Task: estimate the transition-state theory on r²SCAN+rVV10 with PBEsol's prefactor result for an isolated Mo adatom at the A-type step (square microfacet) of Rh(111) (remark: this method missed its lab check on barriers; the adatom is metastable, as it's lower once it enters or rearranges the surface; the slab's magnetism may be an artefact; the prefactor is assumed, and may be tenfold off).
Answer: rate per path of descending the step by exchange (25 °C) 2.3e+08 s⁻¹, rate per path of descending the step by exchange (100 °C) 1.6e+09 s⁻¹, rate per path of descending the step by exchange (250 °C) 1.5e+10 s⁻¹ and rate per path of descending the step by exchange (400 °C) 5e+10 s⁻¹

Q: What does transition-state theory on PBEsol give for a single ruthenium adatom at a B step with a triangular microfacet on Ru(0001), with Co in every third edge site (remark: the same calculation in r2SCAN+rVV10 missed its lab check on barriers; functionals disagree on its spin; the added element's arrangement is assumed; the prefactor is assumed, and may be tenfold off)?
A: The rate per path of descending the step by exchange (25 °C) is 690000 s⁻¹, the rate per path of descending the step by exchange (100 °C) is 1.5e+07 s⁻¹, the rate per path of descending the step by exchange (250 °C) is 5.3e+08 s⁻¹ and the rate per path of descending the step by exchange (400 °C) is 3.7e+09 s⁻¹.